Simulation summary

* Si-I, complex of a substitutional Au dopant and an interstitial Li atom, Cs configuration, almost trigonal C3v, q = -1: PBEsol at r2SCAN's lattice d(Li–Au) at the defect (64-atom host supercell, 1 k-point) 2.447 angstrom
* the aqueous cleavage of the Si-N bond of SiF3-NHSi(NH2)3 (a cluster model of silicon nitride) by water (helped by H3PO4), 3 further explicit waters, etchant at 1 mol/L, an alternative to the lowest path found, associative path: PBE0-D3(BJ)/SMD//B3LYP-D4 (remark: this method missed its lab check; ωB97M-V's Si-N barriers are far below those from measured etch rates) effective activation Gibbs energy at 25 °C (maximum rise above the lowest preceding minimum, reactants included) 22.9 kJ/mol
* H-decorated Al vacancy near the interface of amorphous Al2O3 on amorphous InGaZnO4, at a depth of 1.8 Å in amorphous Al2O3 from interface 1: HSE06 (remark: one site in one model; includes a wider rearrangement of the stack; the passivant doesn't stay bonded at the defect; its depth differs with its charge; not checked against measurements) energy required to remove the H atom to a free atom, with the Fermi level at midgap of amorphous InGaZnO4 5.15 eV
* GaAlAs2 (P-4m2) with Be on 12.5% of the Al sites (1.4×10²¹ cm⁻³), ordered alloy, periodic array of neutral dopants, at the undoped r2SCAN lattice, no spin-orbit coupling: HSE06 on r2SCAN geometries (remark: not checked against measurements) E_V(doped) − E_V(undoped) with the host cores aligned 0.157 eV, retained spectral weight at the valence band maximum (VBM) 99 %, VBM weight on Be 1.3 %, host-core-aligned shift of the conduction band minimum (CBM) with doping 0.061 eV, fraction of spectral weight preserved at the conduction band edge 100 %, Be character of the CBM 0.7 %
* gaseous TaCl3(OiPr)2, name: trichlorodiisopropoxotantalum: ωB97X-D3(BJ) shortest center-to-ligand Ta-Cl distance 2.315 angstrom, center-to-ligand d_max(Ta–Cl) 2.385 angstrom, Ta(center)–O(ligand) distance 1.840 angstrom, smallest Cl–Ta–Cl bond angle 88 deg, θ_max(Cl–Ta–Cl) 178 deg, smallest chlorine–tantalum–oxygen angle 87 deg
* reaction Ni(iPr-dad)2(g) + 10/3 (CH3)2NNH2(g) → Ni(s) + 32/3 CH3NCH2(g) + 4/3 CH4(g), iPr-dad: 1,4-diisopropyl-1,4-diazabutadiene: rev-vdW-DF2 (remark: this method missed its lab check, putting depositions too far uphill) ZPE-uncorrected reaction energy (electronic energies only) 6.08 eV, Δ_rG at 200 °C, p_i = 1 bar for every gas -1.42 eV, Δ_rG at 300 °C, p_i = 1 bar for every gas -2.78 eV, Δ_rG at 400 °C, p_i = 1 bar for every gas -4.13 eV
* diamond-cubic Ge (Fd-3m), substitutional Hg dopant, most stable geometry for each charge state: r²SCAN (remark: the spin is unsure) lowest principal elastic dipole moment at charge 0 (positive sign: defect expands the lattice) 2.0 eV, intermediate principal elastic dipole component, charge 0 (sign convention: positive = expansive) 2.0 eV, elastic dipole tensor, max. principal value (q = 0, > 0 for expansion) 9.8 eV
* zinc-blende SeZn (F-43m), zinc divacancy, charge -2, atom: Zn with 3 Se at 2.37 to 2.40 Å, 4.3 Å from the defect: r²SCAN ground-state q_Bader(Zn) 0.77 e, change in Zn Bader charge relative to the perfect crystal -0.03 e
* Ir(111) (clean), band of the antisymmetric C-H stretch of CH2 bonded to C and Zn (mixed with the antisymmetric C-H stretch of CH3 bonded to C; one mode per cell) at the reacting site after the step ZnEt2 → ZnEt* + Et*, lateral cell size 1.0 nm²: rev-vdW-DF2 (remark: such values missed their lab check in r2SCAN+rVV10; the product may have lower forms) harmonic vibrational frequency 2999 cm-1
* SiO2 glass of ordinary density modelled by the bond-switching method, reaction Si-O + HBr → Si-Br + H-O of one molecule with one Si-O bond, for one representative 1.61 Å Si–O bond, attacked Si coordinated by 4 O, leaving O by 2 Si, Si–O–Si angle 146°: PBE0-D3(BJ) on r2SCAN+rVV10 geometries (remark: the glass is a bond-switching model) calculated electronic gap of the cell at k = 0 before the gas molecule enters 8.31 eV, calculated E_g(Γ) of the cell in the reactant complex 6.82 eV
* gas-phase reaction WH2Br3 + H2 → WH3Br2 + HBr: transition-state theory with Eckart tunneling on PBE0-D3(BJ)//ωB97X-D3(BJ) (remark: the same calculation in ωB97M-V missed its lab check on rates; strong spin-orbit coupling is left out) log10 rate constant (cm3 molecule-1 s-1, 100 °C, high-P limit) -26.2, log10 rate constant (cm3 molecule-1 s-1, 200 °C, high-P limit) -23.2, log10 rate constant (cm3 molecule-1 s-1, 300 °C, high-P limit) -21.2, log10 rate constant (cm3 molecule-1 s-1, 400 °C, high-P limit) -19.8
* reaction ZrCp2* → Zr(Cp)* + (Cp)* on Al-terminated D023-ZrAl3(110): harmonic transition-state theory on r2SCAN+rVV10//rev-vdW-DF2 (remark: the same calculation in rev-vdW-DF2 missed its lab check on barriers; the saddle is mainly another motion than the bond's breaking) log10(k_f/s⁻¹) at 200 °C 9.0, log10(k_f/s⁻¹) at 300 °C 9.8, log10(k_f/s⁻¹) at 400 °C 10.3, log₁₀(k_−1/s⁻¹), reverse step, per site with θ = 1 for each reacting adsorbate, T = 300 °C 5.5
* h-BN (P63/mmc), Al on B's site next to C on B's site, at the measured lattice, charge 0, spin 1/2, about C1 symmetry, nucleus: Al with 4 N at 1.75 to 2.09 Å, part of the defect, 2.72 Å from the atom with the most spin: HSE06 ²⁷Al quadrupolar coupling constant 17.6 MHz, asymmetry parameter of the electric-field-gradient (EFG) tensor 0.21, ∫(ρ↑ − ρ↓) dV over the atom's Voronoi cell 0.023 electrons, net s-electron spin within the atom's projector augmented-wave sphere 0.003 electrons, site-projected net spin of p character (PAW sphere) 0.006 electrons, d-projected spin magnetization within the atom's PAW sphere 0.003 electrons
* reaction Al(CH3)2Cl* → Al(CH3)Cl* + CH3* on Al-terminated γ-TiAl(110) precovered with 8.8 CH3 per nm², simulation cell of 1.37 nm² in the surface plane: harmonic transition-state theory on r2SCAN+rVV10//rev-vdW-DF2 (remark: the same calculation in rev-vdW-DF2 missed its lab check on clean surfaces' barriers; the surface itself rearranges; the layer rearranges into a lower form than its reference; an adsorbed state may be short-lived; the layer has a lower arrangement that the search missed; the barrier may be too high, as the path starts above the reactants' lowest state; the saddle has no imaginary mode on a rigid slab; counts from the reactant's rearranged layer; the top may be too high, as its layer is in a higher form than the reactant's; the search may have missed a lower arrangement of the layer; may include a further rebuilding of the surface; the layer is metastable; DFT didn't follow the whole path; the slab's lower magnetic state isn't used; may be too fast, as any rise to the separated fragments isn't counted) log10(k_f/s⁻¹) at 200 °C 7.7, log10(k_f/s⁻¹) at 300 °C 8.5, log10(k_f/s⁻¹) at 400 °C 9.0
* Hf(NMe2)4 adsorbed on amorphous Ta2O5 with 4.7 OH per nm², coverage 0.79 per nm², intact: HSE06-D3//r2SCAN+rVV10 (remark: not checked against measurements; one small patch, and a learned potential made the glass; the surface is metastable, as it has a lower form; at best metastable, as a reacted form is lower in r2SCAN+rVV10) adsorption energy (negative if bound) -2.16 eV
* bare GaAs(110), surface As atom (bonded to 3 Ga, and to W of the adsorbate; 0.3 Å below the adsorbate-free surface's top heavy atom) beside the adsorbed product of the step WF6 → WF5* + F*, coverage 0.74 per nm²: r2SCAN+rVV10 (remark: the product may have lower forms) shortest As–Ga bond length 2.47 angstrom, max. As-Ga bond distance 2.62 angstrom, interatomic distance of the As-W bond (substrate to adsorbate) 2.52 angstrom
* In-Ga-Zn oxide (amorphous, 3:1:2 metal atomic ratio), O atom (bonded to 3 In and 1 Zn; 2.59 Å from the defect) at an O vacancy holding two H (charge 0; as two H on metals; the missing O was bonded to 1 In and 2 Zn; nearest metals Zn at 2.0 Å, In at 2.0 Å, Zn at 2.3 Å, In at 3.2 Å and Ga at 3.5 Å): LAK on r2SCAN geometries (remark: such values missed their lab check; a learned potential made the glass) ¹⁷O quadrupole coupling constant (C_Q) 1.81 MHz
* wurtzite OZn (P6_3mc), complex of Ag at the Zn position and Sn at the Zn position, charge +2, spin 1/2, about C1 symmetry, nucleus: Zn with 4 O at 1.96 to 1.98 Å, 3.47 Å from the atom with the most spin: r2SCAN on HSE06 geometries (remark: the sign means little, as η is near 1) ⁶⁷Zn quadrupolar coupling constant C_Q 1.79 MHz
* amorphous In-Ga oxide (In:Ga = 2:1), hydroxyl's O at interstitial H (charge -1; with two electrons trapped on metals): r2SCAN ΔSCF (remark: a learned potential made the glass; most sites may ionize in a larger cell; some sites aren't minima in HSE06; some sites include a lasting rearrangement of the glass; most sites are probably less stable than at charge +1) dispersion (1 s.d.) of oxygen 1s core-level shifts among 33 sites 0.50 eV
* SiH3N(CH3)2 adsorbed on Ni/Si-terminated NiSi(111) precovered with 7.8 Ni per nm², 1.16 nm² cell: RPBE//rev-vdW-DF2 (remark: the same calculation in rev-vdW-DF2 missed its lab check on clean surfaces; an adsorbed state may be short-lived; it may split as it lands) adsorption energy E_ads (negative = bound) -1.16 eV
* atomic oxygen incorporated interstitially just below the Sc-terminated (010) facet of ScSi, c shortest, b longest, 1.7 O atoms per nm², ground-state site no deeper than 2.15 Å: BEEF-vdW on rescaled rev-vdW-DF2 geometries (remark: the same calculation in rev-vdW-DF2 missed its lab check on pure metals; run without spin, though it may be magnetic) E_abs (O reference: H2O(g) − H2(g), exothermic if < 0) -0.33 eV, relative energy vs. surface O 1.08 eV
* an isolated pair of neutral Lu and Ta atoms, lowest electronic state found, relative to the separate atoms: scalar-relativistic ωB97M-V (remark: not checked against measurements; lacks spin-orbit coupling, which matters here) interaction energy ΔE_int at 1.8 Å 5.004 eV, interaction energy ΔE_int at 2 Å 1.383 eV, interaction energy ΔE_int at 2.2 Å -0.140 eV
* In-Ga-Zn oxide (amorphous, 3:1:1 metal atomic ratio), In atom (bonded to 4 O; to 5 O without the defect; 3.49 Å from the defect) at an O vacancy holding two H (charge +2; as one H on metal and a hydroxyl; the missing O was bonded to 2 In and 1 Ga; nearest metals Ga at 1.7 Å, In at 2.3 Å, In at 2.9 Å, In at 3.3 Å and Zn at 3.4 Å): r²SCAN (remark: such values missed their lab check, which had only other elements; a learned potential made the glass; includes a lasting rearrangement of the glass) indium-115 quadrupolar coupling C_Q -272 MHz, EFG tensor asymmetry 0.58
* the reaction CO* → C* + O* on Al/Cu-terminated η2-CuAl(001) (axes b < c < a): RPBE//rev-vdW-DF2 (remark: not checked against measurements) energy change of the surface reaction, each species adsorbed on its own -0.56 eV